Computed values

## bare NiSi(010), in the setting Pnma, whose b is the shortest axis versus amorphous SiO2 with 4.1 OH per nm², initial uptake of HfCl4 after the inhibitor butanethiol (100 Pa; a layer with a one-molecule gap in each cell wherever it stays), precursor gas at 10 Pa
transition-state theory on rev-vdW-DF2//r2SCAN+rVV10 (no better than guessing on published processes) results
remark: this method missed its lab check on sticking probabilities; first steps on ideal surfaces, not a film's selectivity; one patch of a glass that a learned potential made; the limits are for a further step that takes 1 s or no time; the slab has a lower form; this approach missed its lab check on selectivity; uptake on NiSi(010) is rough
lower limit of lg(r_NiSi(010)/r_SiO2) at 150 °C: -10.9
lower limit of lg(r_NiSi(010)/r_SiO2) at 250 °C: -11.7
lower limit of lg(r_NiSi(010)/r_SiO2) at 350 °C: -11.9
upper-bound log10 uptake-rate ratio NiSi(010)/SiO2 at 150 °C: 0.0
upper-bound log10 uptake-rate ratio NiSi(010)/SiO2 at 250 °C: 0.1
upper-bound log10 uptake-rate ratio NiSi(010)/SiO2 at 350 °C: 0.1